Calculated properties

[transition-state theory on HSE06-D3(BJ)//r2SCAN+rVV10] (101) face of α-cristobalite (SiO2) bearing 4.9 single silanols (≡Si–OH) per square nanometre, reaction O-SnBr3* + H2O → O-SnBr2(OH)* + HBr (co-reactant's ligand exchange; following O-H* + SnBr4 → O-SnBr3* + HBr; the grafted Sn is bonded to one O of the surface), 1.63 nm² cell (remark: r2SCAN+rVV10 missed its lab check on barriers; the products lie above the transition state): log10(r/s⁻¹) per free site from the gas at 1 Torr and 100 °C = -1.9, log10(r/s⁻¹) per free site from the gas at 1 Torr and 200 °C = -1.5, log10(r/s⁻¹) per free site from the gas at 1 Torr and 300 °C = -1.2, log10(r/s⁻¹) per free site from the gas at 1 Torr and 400 °C = -1.0, decadic logarithm of the unimolecular rate constant (s⁻¹) for reaction of the adsorbed complex at 100 °C = -1.3, decadic logarithm of the unimolecular rate constant (s⁻¹) for reaction of the adsorbed complex at 200 °C = 1.5
[transition-state theory on HSE06-D3(BJ)//r2SCAN+rVV10 with a ωB97M-V cluster correction] Si0.5Ge0.5(100)-(2×1), with one Cl on each dimer atom, etch step (*Ge)(*Si)GeCl2 + H(g) → (*Ge)GeHCl2 + *Si• (H• breaking the Ge-Si back bond, from the Ge side; once the site has reacted with 1 Cl2), at a site with one Ge that starts bonded to Cl at 2.18, Cl at 2.27, Si at 2.44 and Ge at 2.52 Å, whose 2.44 Å bond breaks, 1.22 nm² cell (remark: r2SCAN+rVV10 missed its lab check on barriers; a lower path may exist; for an etchant aimed at that atom, though a free one may go elsewhere; includes the strain of a crowded layer; one random arrangement of the alloy; semilocal DFT tends to lower or remove radicals' barriers): log10(r/s⁻¹) for barrier crossing per vacant site from the gas at 1 Torr and 25 °C = 1.9, log10(r/s⁻¹) for barrier crossing per vacant site from the gas at 1 Torr and 250 °C = 3.5, log10(r/s⁻¹) for barrier crossing per vacant site from the gas at 1 Torr and 600 °C = 4.3
[transition-state theory on RPBE//r2SCAN+rVV10] clean GaAs(111)B-(2×2) surface, reaction SiH4(g) → SiH3* + H* (dissociative adsorption) at two atoms of one trimer (bare As and bare As), 1.66 nm² cell (remark: r2SCAN+rVV10 missed its lab check on barriers; a lower path may exist): log10(rate/s⁻¹) per free site from the gas at 1 Torr, 400 °C = -11.4, log10(rate/s⁻¹) per free site from the gas at 1 Torr, 550 °C = -8.7, log10(rate/s⁻¹) per free site from the gas at 1 Torr, 700 °C = -6.8
[transition-state theory on HSE06-D3(BJ)//r2SCAN+rVV10 with a CCSD(T) cluster correction] diamond(100)(2×1) with a single H on every dimer atom, etch step (*C)2(*CH)CH + HF(g) → (*C)(*CH)CHF + *CH (HF breaking the C-C back bond), 1.01 nm² cell (remark: r2SCAN+rVV10 missed its lab check on barriers): log10(r/s⁻¹) for barrier crossing per vacant site from the gas at 1 Torr and 25 °C = -79.2, log10(r/s⁻¹) for barrier crossing per vacant site from the gas at 1 Torr and 250 °C = -44.0, log10(r/s⁻¹) for barrier crossing per vacant site from the gas at 1 Torr and 600 °C = -25.3